{"formula": "Cu2ZnSiTe4", "sg": "No. 31", "case": "without spin polarization", "xc": "r2SCAN", "density [g/cm³]": 5.71, "cohesive energy [eV/atom]": 3.10, "observed": "Cu2ZnSiTe4 (tetragonal): density = 5.795 g/cm³ (from X-ray cell)"}
{"formula": "ordered BSe0.5S0.5", "sg": "No. 10", "xc": "r2SCAN+rVV10", "density [g/cm³]": 3.62, "energy above competing phases [meV/atom]": 22, "cohesive energy [eV/atom]": 4.92}